Relaxed structures from a DFT study of As on Se's site at the Se core of the 30° Shockley partial in ZnSe (F-43m)

They can include metastable forms and reference structures, such as a clean host or a free molecule. Learned potentials proposed many of the starting structures, and made any amorphous part.

The defect in the dipole's cell (AsSe287Zn288, charge +2, net moment 1 μB), relaxed in r2SCAN:
576
Lattice="21.4935 -19.6491 0.9503 20.2659 19.6491 -1.1305 0 0 16.0278" pbc="T T T"
Zn 27.236 10.244 -0.517
Se 27.241 12.681 -0.479
Se 15.68 6.105 -0.392
Zn 17.997 6.926 -0.351
Zn 24.953 6.971 -0.41
Se 17.985 9.382 -0.379
Se 24.935 9.412 -0.427
Zn 13.333 10.184 -0.445
Zn 20.299 10.207 -0.374
Se 13.361 12.657 -0.437
Zn 15.692 13.461 -0.362
Zn 22.63 13.492 -0.379
Zn 22.722 3.689 -0.269
Se 22.659 6.133 -0.35
Se 20.317 12.662 -0.35
Se 22.679 15.947 -0.304
Zn 18.083 16.758 -0.263
Se 25.244 -0.42 -0.068
Zn 20.638 0.412 -0.066
Zn 27.49 0.464 -0.093
Se 18.36 -0.422 -0.031
Se 23.118 -3.678 0.097
Zn 18.483 -2.871 0.104
Zn 25.428 -2.877 0.121
Se 16.198 -3.716 0.192
Se 30.207 -3.622 0.23
Zn 30.188 -6.123 0.321
Zn 11.635 -3.028 0.254
Se 13.944 -7.021 0.387
Zn 9.299 -6.196 0.529
Se 9.319 -3.762 0.57
Zn 32.561 -2.914 0.575
Zn 9.508 0.37 0.624
Se 37.242 -3.723 0.664
Zn 4.726 -2.868 0.771
Se 39.709 -0.429 0.814
Se 32.776 -0.419 0.861
Zn 37.426 0.413 0.861
Se 4.865 -0.414 0.955
Zn 2.569 0.432 0.996
Se 37.589 2.861 1.064
Se 9.846 2.756 1.24
Zn 5.109 3.692 1.191
Zn 33.084 3.786 1.207
Se 33.066 6.202 1.279
Zn 30.745 0.665 1.406
Zn 7.511 6.915 1.376
Se 30.754 3.03 1.455
Zn 12.201 3.567 1.523
Se 12.166 6.051 1.507
Zn 28.409 7.023 1.462
Se 28.406 9.449 1.475
Zn 26.093 13.496 1.54
Se 26.127 6.159 1.59
Zn 14.486 6.892 1.599
Se 14.494 9.362 1.566
Se 21.465 9.395 1.627
Zn 16.816 10.184 1.622
Zn 23.772 10.225 1.584
Se 16.844 12.647 1.641
Se 23.782 12.674 1.613
Se 16.934 2.845 1.708
Se 23.893 2.86 1.745
Zn 19.243 3.667 1.738
Zn 26.158 3.724 1.663
Se 19.177 6.119 1.66
Zn 21.483 6.945 1.652
Zn 19.165 13.473 1.659
Se 19.222 15.932 1.732
Zn 21.543 16.771 1.713
Se 28.707 -0.406 1.937
Zn 17.136 0.405 1.926
Zn 24.071 0.418 1.924
Se 14.839 -0.44 1.976
Se 21.792 -0.418 1.952
Se 24.259 -16.767 2.108
Zn 19.643 -15.945 2.137
Se 19.64 -3.686 2.12
Se 26.638 -3.667 2.146
Zn 21.94 -2.87 2.094
Se 19.701 -13.494 2.213
Se 26.66 -13.5 2.218
Zn 22.021 -12.667 2.188
Se 22.04 -10.212 2.213
Zn 24.359 -9.399 2.221
Se 24.353 -6.937 2.191
Zn 19.699 -6.137 2.193
Zn 26.672 -6.14 2.232
Zn 14.997 -2.893 2.163
Zn 28.963 -2.892 2.19
Zn 15.126 -12.662 2.306
Se 29.019 -10.254 2.303
Zn 17.42 -9.401 2.264
Se 17.393 -6.957 2.258
Se 31.357 -6.951 2.342
Se 12.711 -3.724 2.327
Se 15.112 -10.231 2.358
Zn 31.339 -9.436 2.39
Zn 12.754 -6.165 2.363
Zn 10.459 -9.405 2.487
Se 10.444 -6.971 2.534
Zn 33.694 -6.18 2.511
Se 33.743 -3.7 2.58
Zn 8.19 -2.924 2.594
Se 8.419 -0.511 2.627
Se 5.867 -3.706 2.745
Zn 36.097 -2.905 2.671
Zn 40.867 0.42 2.829
Se 36.248 -0.438 2.851
Zn 6.13 0.409 2.942
Zn 34.001 0.458 2.886
Se 1.397 -0.418 2.967
Zn 36.481 3.711 3.082
Se 6.311 2.848 3.18
Se 34.156 2.885 3.189
Zn 8.707 3.507 3.307
Zn 31.909 7.02 3.297
Se 8.688 6.022 3.364
Zn 29.553 3.824 3.474
Se 29.588 6.234 3.453
Zn 10.996 6.889 3.494
Se 11.007 9.371 3.453
Zn 27.233 10.242 3.491
Se 27.229 12.677 3.534
Se 13.405 2.823 3.601
Se 15.68 6.104 3.616
Zn 24.95 6.969 3.597
Se 17.988 9.381 3.627
Se 24.933 9.41 3.581
Zn 13.332 10.183 3.56
Zn 20.302 10.207 3.632
Se 13.36 12.656 3.569
Zn 15.691 13.462 3.644
Zn 22.635 13.494 3.626
Se 27.331 2.891 3.672
Zn 15.73 3.645 3.69
Zn 22.714 3.684 3.738
Se 22.656 6.13 3.657
Zn 17.998 6.924 3.656
Se 20.322 12.662 3.656
Se 22.689 15.948 3.698
Zn 18.085 16.758 3.744
Se 20.423 2.853 3.758
Se 11.313 -0.532 3.896
Se 18.297 -0.418 3.946
Se 25.244 -0.419 3.946
Zn 13.597 0.39 3.922
Zn 20.591 0.408 3.927
Zn 27.491 0.466 3.917
Se 20.779 -16.778 4.13
Zn 23.105 -15.942 4.112
Se 23.12 -3.678 4.112
Zn 18.45 -2.867 4.105
Zn 25.429 -2.876 4.131
Se 23.172 -13.487 4.185
Zn 18.565 -12.667 4.227
Zn 25.496 -12.669 4.208
Se 25.528 -10.208 4.226
Zn 20.883 -9.398 4.22
Se 20.863 -6.945 4.2
Se 27.866 -6.932 4.246
Zn 23.175 -6.137 4.19
Se 16.151 -3.685 4.182
Se 30.209 -3.623 4.236
Se 16.249 -13.497 4.299
Se 18.569 -10.218 4.263
Zn 27.856 -9.408 4.284
Zn 16.216 -6.133 4.254
Zn 30.19 -6.124 4.325
Zn 11.526 -2.899 4.348
Zn 13.942 -9.398 4.358
Se 13.913 -6.96 4.365
Se 11.625 -10.201 4.476
Zn 9.273 -6.17 4.556
Se 9.245 -3.738 4.631
Zn 32.562 -2.915 4.581
Se 37.243 -3.722 4.67
Zn 4.739 -2.865 4.771
Se 39.71 -0.43 4.822
Se 4.879 -0.407 4.887
Se 32.776 -0.419 4.866
Zn 37.426 0.409 4.869
Zn 2.583 0.433 4.956
Se 37.592 2.856 5.069
Zn 5.117 3.698 5.169
Zn 33.085 3.794 5.212
Se 33.067 6.211 5.282
Zn 7.513 6.928 5.325
Zn 30.748 0.671 5.411
Se 9.905 2.788 5.402
Se 30.756 3.036 5.46
Se 12.186 6.108 5.526
Zn 28.407 7.024 5.47
Se 28.404 9.451 5.484
Zn 12.211 3.646 5.577
Se 26.125 6.158 5.597
Zn 14.509 6.918 5.609
Se 14.504 9.383 5.574
Se 21.465 9.395 5.634
Zn 16.826 10.195 5.627
Zn 23.771 10.226 5.592
Se 16.85 12.657 5.647
Se 23.778 12.674 5.623
Zn 26.086 13.502 5.552
Se 16.929 2.851 5.72
Zn 19.237 3.668 5.747
Zn 26.153 3.722 5.67
Se 19.176 6.12 5.668
Zn 21.483 6.944 5.659
Zn 19.172 13.48 5.665
Se 19.231 15.938 5.737
Zn 21.554 16.782 5.715
Se 23.886 2.857 5.751
Se 21.758 -0.417 5.949
Se 28.713 -0.405 5.942
Zn 10.289 0.352 5.864
Zn 17.098 0.404 5.917
Zn 24.046 0.415 5.926
Se 14.792 -0.414 5.962
Se 24.269 -16.766 6.101
Zn 19.645 -15.947 6.142
Se 19.615 -3.676 6.121
Zn 21.921 -2.867 6.097
Se 19.706 -13.498 6.218
Se 26.662 -13.492 6.202
Zn 22.024 -12.669 6.193
Se 22.045 -10.214 6.218
Zn 24.363 -9.4 6.225
Se 24.359 -6.939 6.197
Zn 19.687 -6.128 6.197
Zn 26.676 -6.139 6.236
Se 26.643 -3.667 6.152
Zn 14.97 -2.859 6.172
Zn 28.967 -2.891 6.197
Zn 15.121 -12.636 6.309
Se 29.02 -10.244 6.289
Zn 17.413 -9.386 6.268
Se 17.377 -6.938 6.259
Se 31.359 -6.95 6.347
Se 12.692 -3.714 6.336
Se 15.099 -10.199 6.355
Zn 31.342 -9.436 6.391
Zn 12.745 -6.152 6.374
Zn 10.455 -9.399 6.494
Se 10.439 -6.967 6.541
Zn 33.696 -6.179 6.517
Se 33.743 -3.7 6.587
Zn 8.14 -2.86 6.676
Zn 36.097 -2.905 6.677
Se 5.842 -3.701 6.765
Zn 40.888 0.416 6.829
Se 8.2 -0.424 6.886
Se 36.245 -0.438 6.857
Zn 5.966 0.483 6.912
Zn 34 0.459 6.891
Se 1.425 -0.408 6.957
Zn 36.481 3.711 7.082
Se 6.272 2.91 7.183
Se 34.156 2.886 7.192
Zn 8.649 3.688 7.302
Zn 31.911 7.022 7.303
Se 8.661 6.146 7.36
Zn 29.554 3.825 7.48
Se 29.59 6.234 7.459
Zn 11.001 6.918 7.512
Se 11.011 9.395 7.465
Zn 27.235 10.251 7.501
Se 27.234 12.689 7.543
Se 13.439 2.849 7.622
Se 15.689 6.123 7.63
Zn 24.949 6.971 7.605
Se 17.991 9.389 7.635
Se 24.935 9.413 7.589
Zn 13.338 10.192 7.571
Zn 20.304 10.211 7.64
Se 13.364 12.664 7.577
Zn 22.633 13.5 7.635
Se 27.332 2.891 7.676
Zn 15.751 3.672 7.71
Zn 22.71 3.682 7.746
Se 22.655 6.129 7.665
Zn 18.006 6.933 7.667
Se 20.321 12.666 7.664
Zn 15.695 13.465 7.651
Se 22.683 15.953 7.71
Zn 18.086 16.761 7.747
Se 20.417 2.851 7.766
Se 25.243 -0.421 7.939
Zn 20.559 0.404 7.931
Zn 27.489 0.467 7.918
Se 11.464 -0.44 7.992
Se 18.253 -0.41 7.957
Zn 13.713 0.429 8.012
Se 20.783 -16.779 8.133
Zn 23.109 -15.942 8.109
Se 23.119 -3.68 8.107
Zn 18.427 -2.857 8.111
Zn 25.428 -2.877 8.133
Se 23.177 -13.488 8.188
Zn 18.567 -12.667 8.228
Zn 25.504 -12.672 8.206
Se 25.531 -10.209 8.23
Zn 20.885 -9.4 8.221
Se 20.865 -6.947 8.195
Zn 23.177 -6.138 8.191
Se 16.122 -3.666 8.192
Se 30.211 -3.621 8.243
Se 16.25 -13.497 8.291
Se 18.572 -10.219 8.257
Zn 27.857 -9.407 8.28
Se 27.867 -6.93 8.25
Zn 16.204 -6.116 8.26
Zn 30.192 -6.122 8.331
Zn 11.536 -2.86 8.343
Zn 13.937 -9.376 8.367
Se 13.898 -6.933 8.384
Se 11.626 -10.199 8.48
Zn 9.282 -6.162 8.565
Se 9.27 -3.726 8.641
Zn 32.564 -2.913 8.588
Se 37.245 -3.719 8.677
Zn 4.729 -2.848 8.786
Se 39.712 -0.427 8.819
Se 4.855 -0.391 8.921
Se 32.778 -0.418 8.874
Zn 37.428 0.413 8.871
Zn 2.565 0.435 8.984
Zn 9.389 0.423 8.952
Se 37.59 2.861 9.073
Zn 5.088 3.714 9.181
Zn 33.085 3.787 9.217
Se 9.786 2.845 9.325
Se 33.068 6.203 9.285
Zn 7.488 6.973 9.347
Zn 30.746 0.666 9.416
Se 30.755 3.031 9.466
Se 12.16 6.068 9.534
Zn 28.409 7.024 9.475
Se 28.408 9.452 9.489
Zn 12.167 3.582 9.569
Se 26.127 6.158 9.603
Zn 14.484 6.898 9.621
Se 14.495 9.368 9.583
Se 21.465 9.396 9.641
Zn 16.817 10.187 9.636
Zn 23.771 10.229 9.598
Se 23.781 12.678 9.629
Zn 26.088 13.513 9.56
Se 16.933 2.846 9.735
Zn 26.156 3.723 9.675
Se 19.177 6.118 9.678
Zn 21.483 6.945 9.667
Se 16.845 12.65 9.655
Zn 19.165 13.476 9.672
Se 19.22 15.934 9.745
Zn 21.539 16.778 9.723
Se 23.891 2.858 9.755
Zn 19.24 3.666 9.76
Se 21.777 -0.421 9.929
Se 28.708 -0.406 9.946
Zn 24.059 0.415 9.921
Zn 17.076 0.397 9.967
Se 24.247 -16.761 10.113
Zn 19.646 -15.945 10.144
Se 19.626 -3.684 10.106
Zn 21.928 -2.871 10.095
Se 14.766 -0.4 10.092
Se 19.706 -13.495 10.222
Se 26.651 -13.479 10.218
Zn 22.026 -12.668 10.196
Se 22.045 -10.213 10.223
Zn 24.364 -9.4 10.23
Se 17.387 -6.952 10.243
Se 24.357 -6.939 10.202
Zn 19.694 -6.135 10.194
Zn 26.676 -6.141 10.242
Se 26.64 -3.668 10.157
Zn 28.965 -2.892 10.202
Zn 14.953 -2.847 10.2
Zn 15.126 -12.656 10.305
Se 15.111 -10.223 10.337
Se 29.012 -10.21 10.302
Zn 17.42 -9.397 10.264
Zn 31.342 -9.421 10.402
Se 31.36 -6.938 10.357
Zn 12.73 -6.093 10.396
Se 12.652 -3.642 10.397
Zn 10.461 -9.402 10.499
Se 10.444 -6.969 10.548
Zn 33.698 -6.174 10.526
Se 33.746 -3.695 10.595
Zn 8.181 -2.893 10.692
Zn 36.101 -2.901 10.684
Se 5.857 -3.688 10.772
Zn 40.864 0.421 10.837
Se 8.293 -0.435 10.911
Se 36.253 -0.435 10.865
Zn 6.012 0.442 10.94
Zn 34.004 0.459 10.899
Se 1.392 -0.412 10.967
Zn 36.483 3.711 11.09
Se 6.241 2.888 11.187
Se 34.157 2.885 11.2
Zn 8.586 3.701 11.288
Zn 31.91 7.006 11.307
Se 8.645 6.157 11.361
Zn 29.553 3.818 11.485
Se 29.587 6.227 11.464
Zn 10.991 6.914 11.514
Se 11.008 9.391 11.471
Zn 27.23 10.238 11.504
Se 27.224 12.671 11.549
Se 13.393 2.786 11.62
Se 15.673 6.095 11.635
Zn 24.951 6.968 11.61
Se 17.983 9.378 11.641
Se 24.93 9.408 11.595
Zn 13.334 10.19 11.577
Zn 20.298 10.205 11.646
Se 13.363 12.662 11.584
Zn 22.628 13.494 11.641
Se 27.33 2.888 11.683
Zn 15.711 3.634 11.708
Se 22.658 6.131 11.671
Zn 17.99 6.92 11.671
Se 20.316 12.661 11.67
Zn 15.693 13.464 11.659
Se 22.672 15.948 11.714
Se 20.435 2.853 11.771
Zn 22.722 3.687 11.751
Zn 18.085 16.761 11.758
Se 18.346 -0.426 11.93
Se 25.24 -0.422 11.946
Zn 20.625 0.408 11.922
Zn 27.487 0.463 11.924
Se 20.772 -16.776 12.142
Zn 23.096 -15.936 12.12
Se 23.117 -3.68 12.113
Zn 18.46 -2.874 12.106
Zn 25.427 -2.879 12.139
Se 23.171 -13.483 12.199
Zn 18.568 -12.669 12.235
Zn 25.495 -12.663 12.221
Se 25.527 -10.202 12.242
Zn 20.884 -9.401 12.228
Se 20.862 -6.946 12.202
Zn 23.175 -6.138 12.199
Se 16.171 -3.709 12.164
Zn 13.602 0.363 12.191
Se 16.25 -13.497 12.3
Se 18.569 -10.22 12.265
Zn 13.949 -9.43 12.348
Zn 27.852 -9.397 12.301
Se 13.929 -6.998 12.337
Se 27.865 -6.923 12.262
Zn 16.226 -6.153 12.253
Zn 30.191 -6.118 12.341
Se 30.21 -3.618 12.251
Se 11.628 -10.218 12.482
Zn 11.578 -2.935 12.532
Zn 9.274 -6.202 12.573
Zn 32.564 -2.912 12.596
Se 9.277 -3.779 12.659
Se 37.244 -3.72 12.685
Zn 4.717 -2.857 12.79
Se 39.715 -0.427 12.839
Se 4.819 -0.398 12.916
Se 32.778 -0.418 12.881
Zn 37.43 0.412 12.885
Zn 9.394 0.452 12.933
Zn 2.537 0.438 12.978
As 11.533 -0.589 13.095
Se 37.59 2.86 13.083
Zn 5.079 3.709 13.192
Zn 33.085 3.786 13.226
Se 9.756 2.878 13.297
Se 33.066 6.202 13.295
Zn 30.745 0.665 13.424
Zn 7.488 6.958 13.367
Se 30.754 3.03 13.473
Zn 12.146 3.585 13.546
Se 12.157 6.068 13.535
Zn 28.406 7.012 13.482
Se 28.399 9.436 13.495
Se 26.124 6.153 13.61
Zn 14.482 6.895 13.621
Se 14.494 9.365 13.587
Se 21.463 9.396 13.648
Zn 16.816 10.185 13.641
Zn 23.769 10.224 13.605
Se 23.774 12.671 13.636
Zn 26.081 13.496 13.565
Se 16.955 2.846 13.727
Zn 26.157 3.719 13.683
Se 19.18 6.126 13.681
Zn 21.486 6.948 13.672
Se 16.845 12.649 13.662
Zn 19.166 13.476 13.679
Zn 21.545 16.78 13.733
Se 23.893 2.857 13.764
Zn 19.254 3.678 13.758
Se 19.224 15.935 13.753
Zn 24.064 0.414 13.936
Se 15.05 -0.481 14.019
Se 21.782 -0.417 13.954
Se 28.707 -0.406 13.954
Zn 17.278 0.416 13.951
Se 24.237 -16.761 14.121
Se 19.631 -3.684 14.122
Zn 21.933 -2.868 14.105
Zn 19.645 -15.945 14.158
Se 19.704 -13.495 14.233
Se 26.648 -13.484 14.227
Zn 22.024 -12.669 14.21
Se 22.042 -10.213 14.233
Zn 24.362 -9.401 14.245
Se 24.354 -6.939 14.212
Zn 19.693 -6.136 14.205
Se 26.638 -3.668 14.166
Zn 15.059 -2.925 14.199
Zn 28.963 -2.892 14.211
Zn 15.124 -12.655 14.316
Se 29.012 -10.221 14.316
Zn 17.416 -9.402 14.275
Se 17.386 -6.956 14.26
Zn 26.674 -6.141 14.256
Se 15.103 -10.222 14.355
Zn 31.34 -9.428 14.411
Se 31.358 -6.944 14.364
Zn 12.795 -6.32 14.393
Se 12.835 -3.914 14.368
Zn 10.455 -9.442 14.506
Se 10.454 -7.017 14.545
Zn 33.695 -6.177 14.533
Se 33.743 -3.698 14.602
Zn 8.143 -2.901 14.656
Zn 36.097 -2.904 14.692
Se 5.835 -3.708 14.774
Se 8.125 -0.444 14.809
Se 36.248 -0.437 14.872
Zn 40.883 0.418 14.855
Zn 34 0.459 14.907
Se 1.42 -0.41 14.995
Zn 5.901 0.459 14.956
Zn 36.481 3.711 15.099
Se 6.238 2.889 15.198
Se 34.155 2.885 15.209
Zn 8.605 3.669 15.307
Zn 31.909 7.005 15.32
Se 8.65 6.127 15.382
Zn 29.554 3.817 15.494
Se 29.587 6.226 15.474
Zn 10.992 6.902 15.52
Se 11.007 9.381 15.478
Se 11.628 -0.622 15.588
Se 13.432 2.799 15.592
Se 27.331 2.888 15.693
Zn 15.744 3.65 15.7
Se 20.433 2.855 15.779
Zn 13.84 0.389 15.928
Zn 23.103 -15.941 16.138
Se 20.778 -16.778 16.154
Se 23.174 -13.487 16.211
Zn 18.564 -12.668 16.245
Zn 25.502 -12.676 16.239
Zn 20.881 -9.399 16.237
Se 20.861 -6.945 16.214
Zn 23.173 -6.136 16.207
Se 16.247 -13.497 16.311
Se 18.566 -10.219 16.276
Se 25.528 -10.212 16.254
Zn 27.856 -9.414 16.319
Se 27.864 -6.936 16.273
Zn 16.234 -6.16 16.279
Zn 13.955 -9.449 16.39
Se 11.627 -10.219 16.5
